transition-state theory on HSE06-D3(BJ)//r2SCAN+rVV10 gives the reaction N-H* + Sn(NMe2)4 → N-Sn(NMe2)3* + HNMe2 (first ligand exchange) on AlN(10-10), with one NH2 on each top Al and one H on each top N (0.93 nm² cell) (remark: r2SCAN+rVV10 missed its lab check on barriers; a higher saddle may lie on the way; a lower path may exist; crowded by its periodic images) a log10(k/s⁻¹) from the adsorbed state at 100 °C of 0.9, a log10(k/s⁻¹) from the adsorbed state at 200 °C of 3.4, a log10(k/s⁻¹) from the adsorbed state at 300 °C of 5.0 and a log10(k/s⁻¹) from the adsorbed state at 400 °C of 6.2.

transition-state theory on r2SCAN+rVV10 predicts that the reaction SiH2Cl2(g) → SiHCl2* + H* (dissociative adsorption) at the two atoms of one dimer (bare Ge and bare Ge) on clean silicon (001) surface with a 2×1 reconstruction (cell cross-section 2.36 nm² parallel to the surface) (remark: this method missed its lab check on barriers) has a log10(k/s⁻¹) from the adsorbed state at 800 °C of 9.6 and a log10(k/s⁻¹) from the adsorbed state at 1000 °C of 10.0.